Computed values

cuprous oxide [Pn-3m, cubic], nearest-neighbor V_{O}–Mg_{Cu} pair, minimum-energy configuration at every charge state by HSE06 (remark: not checked against measurements) => relaxation volume for q = -1, E_F at the VBM -24.7 Å^3, relaxation volume for q = -1, E_F at the CBM -28.6 Å^3, minimum dE_f/dε over defect orientations for biaxial tensile strain in the (001) plane, q = -1, E_F at the VBM -38 meV/%, largest (most positive) strain derivative of the formation energy among defect orientations, (001) biaxial tension, charge state -1, Fermi level at the valence band maximum 107 meV/%, strain derivative of the defect formation energy for uniaxial stress along [110] (tensile strain positive), charge state -1, E_F at the VBM, minimum over defect orientations -51 meV/%, strain coefficient of the formation energy (tension positive) for uniaxial loading along [110] with free lateral relaxation, most positive over orientations, charge -1, Fermi level at E_V 81 meV/%
wurtzite GaN with Be on 25% of the cation sites and Zr on 25% of the cation sites, stress-free, one quasi-random Ga24Be12Zr12N48 cell, uniform polarization reversal through the layered hexagonal structure by GGA-PBEsol (remark: not checked against measurements) => barrier height for polarization switching 201.7 meV per formula unit, total energy change on polarization reversal with the dopant configuration frozen 16.7 meV per formula unit, spontaneous polarisation along c, taken as half the switched charge 106.4 μC cm⁻²
initially bare Ru(0001), then modified (added O: 5.3 per nm²), recoil ejection of Ru from the surface, kick along the outward normal to the Ru atom, which has 9 Ru-Ru and 2 Ru-O bonds to the surface and lies 1.21 Å below the highest atom, 0.76 nm² cell at 0 K, one trajectory after a recoil of 11.19 eV by r²SCAN molecular dynamics => ΔPE at 111.2 fs 8.70 eV, ΔPE at 144.2 fs 9.31 eV, ΔPE at 186.2 fs 9.82 eV
β-silicon nitride [P63/m, hexagonal], nearest-neighbor V_{N}–Al_{Si} pair, at the N site with 3 Si neighbors (average distance 1.73 Å), spin moment 1 μB in the +1 charge state and 0 μB in the 0 charge state by HISS (remark: one charge is never the lowest (negative U); such values missed their lab check) => vertical emission energy for recombination of a conduction band electron with the defect in charge state +1 3.63 eV, vertical excitation energy from the VBM to the defect level, initial charge state +1 3.00 eV
gaseous RuO3F2, name: difluorotrioxoruthenium by binary-encounter-Bethe (BEB) theory on G0W0 levels//ωB97X-D3(BJ) (remark: not checked against measurements; spin-contaminated) => k_iz (Maxwellian, T_e = 2 eV) 4.5e-17 m³/s, k_iz (Maxwellian, T_e = 3 eV) 6.7e-16 m³/s, k_iz (Maxwellian, T_e = 5 eV) 6.9e-15 m³/s, k_iz (Maxwellian, T_e = 10 eV) 5e-14 m³/s
hydroxylated α-Al2O3(0001), with 15.3 bridging OH per nm², band of the O-H stretch of hydrogen-bonded OH bonded to two Al (one mode per cell) at the reacting site before the step O-H* + O-SiMe2(NMe2)* → (O)2SiMe2* + HNMe2 (earlier: SiMe2(NMe2)2 binds at O-H and loses NMe2 as HNMe2), 1.4 nm² cell by rev-vdW-DF2 (remark: such values missed their lab check in r2SCAN+rVV10) => ω_harm 3024 cm^-1
HfO2 [Pca21], interstitial K by DD-RSH-CAM (remark: this charge state isn't settled) => nearest-neighbour K–O distance, charge state -4 2.22 Å, nearest-neighbour K–O distance, charge state -5 2.22 Å
Al,Ta:Hf0.5Zr0.5O2, orthorhombic Pbcn, 6.25% Al + 6.25% Ta on cation sites, lattice-matched to the polar phase's (001) plane under -2% biaxial strain, own minimum-energy orientation, cation disorder from a single Hf14Zr14Al2Ta2O64 SQS by GGA-PBEsol (remark: not checked against measurements) => shortest cell edge in the pseudocubic setting 4.896 Å, intermediate axis length of the pseudocubic unit cell 5.138 Å, longest pseudocubic lattice parameter 5.659 Å
adsorbed OC(O)CHCO on Rh(100) by rev-vdW-DF2 (remark: this method missed its lab check) => formation energy E_f with respect to gaseous H2O, CH4 and H2 3.51 eV
nonpolar orthorhombic HfO2 (space group Pbcn) with La substituting 6.25% of the cations, 1.56% of the O sites vacant for charge compensation and a further 3.12% of the O sites vacant without compensation, fully relaxed Hf30La2O61 supercell, one special quasi-random structure by GGA-PBEsol (remark: not checked against measurements; an electronic state is unsure) => shortest cell edge in the pseudocubic setting 4.956 Å, intermediate axis length of the pseudocubic unit cell 5.204 Å, longest pseudocubic lattice parameter 5.673 Å
4H-SiC [P63mc], interstitial C next to interstitial H, net spin 0 μB at charge +1 and 1 μB at charge 0 by r²SCAN + one-dimensional multiphonon theory with HSE06 coupling (remark: from an extrapolated curve; other routes probably dominate; such values missed their lab check badly, and real capture can be far faster) => direct nonradiative multiphonon electron capture cross section at T = 300 K, initial charge state +1 9.1e-20 cm²
Mn adatom on freestanding pristine 1H-WSe2 monolayer, biaxially stretched by 2%, initial adsorption site, periodic layer of 81 atoms per supercell by HSE06+rVV10 on r²SCAN+rVV10 geometries (remark: the spin state depends on the k-mesh) => highest occupied level relative to vacuum on the atom side -4.02 eV, energy of the lowest unoccupied state referenced to the atom-side vacuum level -3.73 eV
amorphous gallium-zinc oxide (2:1 Ga:Zn), Zn atom (bonded to 4 O; 3.37 Å from the defect) at an O vacancy holding one H (charge -1; as H on metal; the missing O was bonded to 2 Ga and 1 Zn; nearest metals Ga at 1.6 Å, Zn at 1.8 Å, Ga at 3.1 Å, Zn at 3.4 Å and Ga at 3.5 Å) by LAK on r²SCAN geometries (remark: such values missed their lab check; a learned potential made the glass; metals trap two of the electrons) => ⁶⁷Zn quadrupolar coupling constant C_Q 30.6 MHz
polar Pca2₁ phase of ZrO2 with 6.25 cat.% Tm and compensating vacancies on 1.56% of O sites, all stresses relaxed to zero, one SQS model Zr30Tm2O63, homogeneous (not domain-wall) switching with polar and spacer layers swapped by r²SCAN (remark: the same calculation in r2SCAN+rVV10 missed its lab check; real films switch at far lower fields) => intrinsic E_c from the steepest slope of the path (forward) 7.0 MV/cm, theoretical intrinsic coercivity from the steepest slope of the polarization-reversal path, backward 6.3 MV/cm
bare Al(111), Cl atom (bonded to Mo) of intact adsorbed MoCl5, coverage 0.91 per nm² by RPBE ΔSCF on r²SCAN+rVV10 geometries (remark: its lab check passed, but had no case like this; may be in another magnetic state; a charge-transfer final state, so the main line may lie higher) => Cl 2p3/2 binding energy (referenced to the Fermi level, calibrated to one measured line) 196.68 eV
the reaction cyclo[CH2CH2CH2CH2CH]* → cyclo[CH2CH2CH2CHCH]* + H* on Al/Cu-terminated θ-CuAl2(101) by optB88-vdW//rev-vdW-DF2 (remark: the same calculation in rev-vdW-DF2 missed its lab check) => activation energy from the adsorbed reactant 1.12 eV
single adatom of P on a one-layer-thick MoTe2 sheet by rev-vdW-DF2 (remark: the same calculation in r2SCAN+rVV10 missed its lab check on barriers) => ΔE_hop, easy direction 0.177 eV
KTaO3 [Pm-3m], cubic perovskite structure, in tension along [110], other stresses relaxed by r²SCAN (remark: run without spin, though a magnetic state lies lower at the highest stress; past the first instability in r2SCAN) => true stress at 15% tensile strain 38.8 GPa, true stress at 17.5% tensile strain 43.7 GPa, true stress at 20% tensile strain 48.1 GPa, true stress at 22.5% tensile strain 51.8 GPa, true stress at 25% tensile strain 55.0 GPa, true stress at 27.5% tensile strain 57.7 GPa
H2 adsorbed on Si-terminated IrSi(011) (axes b < a < c) precovered with 8.9 Cl per nm², 1.57 nm² cell by rev-vdW-DF2 => net adsorbate charge (Bader partitioning of the electron density) 0.06 e, work function change upon adsorption, ΔΦ -0.04 eV, maximum harmonic vibrational wavenumber of the adsorbate 2786 cm^-1
bare Pt(111), ordered monolayer of the phosphonic acid C11H25O4P (R-PO(OH)2 → RPO3H* + ½ H2, R = 11-hydroxyundecyl), 4.28 molecules per nm², 2 per cell by rev-vdW-DF2 (remark: this kind of calculation missed its lab check; such tilts were far too large) => average tilt of the tails away from the perpendicular to the surface 32 degrees
amorphous InGaZnO_x (In/Ga/Zn molar ratio 1/2/1), O atom (bonded to 1 In, 1 Ga and 1 Zn at 1.88 to 2.14 Å), quenched structure 6, no defects by HSE06 on r²SCAN geometries (remark: such values missed their lab check; a learned potential made the glass) => C_Q(¹⁷O) 2.17 MHz
2H-aluminum nitride, Ta_{Al}, charge -1, spin 3/2, about Cs symmetry, nucleus: Al with 4 N at 1.85 to 1.91 Å, 5.25 Å from the atom with the most spin by PBEsol on HSE06 geometries (remark: sensitive to the k-mesh; the isotropic part lacks core polarization) => isotropic component of the aluminum-27 hyperfine interaction 19.6 MHz, b(²⁷Al) = (A_∥ − A_iso)/2 0.63 MHz
reaction AlH3(N(CH3)3)* → AlH3* + N(CH3)3* on Al-terminated γ-TiAl(110) precovered with 17.5 Al per nm², lateral cell area: 1.37 nm² by RPBE//rev-vdW-DF2 => activation energy from the adsorbed reactant 0.81 eV, apparent activation barrier, referenced to the gas-phase reactant 0.29 eV, change in transition-state energy from the clean surface, with both energies relative to the gas 0.50 eV
Si dangling bond (backed by two C and one O) with added H near the interface of SiO2 on 3C-SiC(001), 0.8 Å into the 3C-SiC from interface 1 by r²SCAN (remark: one site in one model; this method missed its lab check) => equilibrium Si-H bond length, charge state 0 1.434 Å, harmonic wavenumber of the Si-H stretching vibration for charge state 0 2562 cm^-1, anharmonic silicon-hydrogen stretching wavenumber, charge 0 2514 cm^-1, harmonic Si–deuterium stretch wavenumber, q = 0 1843 cm^-1, anharmonic Si–D stretching-mode wavenumber (q = 0) 1818 cm^-1
rutile germanium dioxide [P42/mnm, tetragonal], Rh_{Ge}, spin state with total moment 2 μB for defect charge +1 and 1 μB for defect charge 0 by HSE06 + one-dimensional multiphonon theory (remark: other routes probably dominate; such values missed their lab check badly, and real capture can be far faster) => direct multiphonon-emission cross section for valence-band hole capture at 300 K, q = 0 5.4e-20 cm², direct multiphonon-emission cross section for valence-band hole capture at 150 K, q = 0 8e-20 cm², direct multiphonon-emission cross section for valence-band hole capture at 450 K, q = 0 4.1e-20 cm², nonradiative hole capture coefficient at 300 K, direct multiphonon emission, for a centre initially in charge state 0 5.6e-13 cm³/s, thermal activation energy of σ_p near 300 K, hole capture by the defect in charge state 0 -0.02 eV
interstitial H near the interface of Al2O3 on Al0.25Ga0.75N(0001), 0.9 Å into the Al0.25Ga0.75N from interface 2, the N face, (000-1), of Al0.25Ga0.75N against Al2O3, bonded to 1 N at charge +1, bonded to 2 Al at charge -1, Fermi level at the VBM of Al0.25Ga0.75N, against H2 molecules by HSE06 (remark: one site in one model; its depth differs with its charge; not checked against measurements) => defect formation energy in charge state -1 4.41 eV
zircon-type hafnium silicate, Zn_{Hf}, spin state with total moment 1 μB for defect charge +1 and 0 μB for defect charge 0 by HSE06 (remark: the same atoms are lower as another defect; the carrier changes its orbital on the way; from an extrapolated curve; such barriers missed their lab check, and real ones can be far lower) => hole capture barrier E_b (classical, CCD, initial charge state q = 0) 0.11 eV, Marcus activation energy for hole capture by the defect in charge state 0 0.13 eV
Zn and Zr co-doped wurtzite GaN (8.33% and 8.33% of cation sites, respectively), (0001) thin film, +2% epitaxial strain, one Ga40Zn4Zr4N48 SQS supercell, lowest unconstrained path found for ferroelectric switching of 48 f.u. by LDA (remark: not checked against measurements) => barrier height for polarization switching 93.8 meV per formula unit
antipolar orthorhombic (Pbca) Hf0.5Zr0.5O2 doped with 3.12 cat.% Ba, charge-compensated by oxygen vacancies on 1.56% of the O sites, lattice-matched to the polar phase's (111) plane under -2% biaxial strain, own minimum-energy orientation, cation disorder from a single Zr16Hf15BaO63 SQS by r²SCAN+rVV10 => average Bader charge of Ba 1.53 e, average Bader charge of Hf 2.72 e, average Bader charge of Zr 2.68 e, average Bader charge of O -1.35 e
LiF (100), ligand transfer F* + CH3COCl → Cl* + CH3COF, which hands Cl to a top Li atom (originally bonded to 5 F), A = 1.18 nm² per surface cell by transition-state theory on HSE06-D3(BJ)//r²SCAN+rVV10 (remark: r2SCAN+rVV10 missed its lab check on barriers; a lower path may exist; the saddle may be that of another motion) => common logarithm of the reaction frequency per free site in s⁻¹ at 150 °C, gas supplied at 1 Torr -9.4, common logarithm of the reaction frequency per free site in s⁻¹ at 250 °C, gas supplied at 1 Torr -7.4, common logarithm of the reaction frequency per free site in s⁻¹ at 350 °C, gas supplied at 1 Torr -6.1, base-10 logarithm of the forward rate constant in s⁻¹ at 150 °C, with the adsorbed state as the initial state -3.2, base-10 logarithm of the forward rate constant in s⁻¹ at 250 °C, with the adsorbed state as the initial state -0.3, base-10 logarithm of the forward rate constant in s⁻¹ at 350 °C, with the adsorbed state as the initial state 1.7
amorphous phase of GeS2, reaction Ge-S + HCl → Ge-Cl + H-S of one molecule with one Ge-S bond, one typical bond, r = 2.22 Å, θ(Ge–S–Ge) = 106°, nearest neighbors of attacked Ge: 4 S, of leaving S: 2 Ge by r²SCAN+rVV10 (remark: barely checked against measurements; a learned potential made the glass; probably about 0.2 eV too low, to judge by coupled cluster on molecules) => barrier height ΔE‡ relative to the infinitely separated molecule and glass 0.85 eV, energy barrier relative to the most stable pre-reaction complex at the bond 1.21 eV
wurtzite ZnO, Tc substituting for Zn, charge +3, spin 1, about C3v symmetry, nucleus: Tc with 5 O at 1.83 to 2.11 Å, part of the defect and with the most spin by DD-PBE0 on HSE06 geometries => site spin magnetisation (Voronoi-cell integration) 1.524 electrons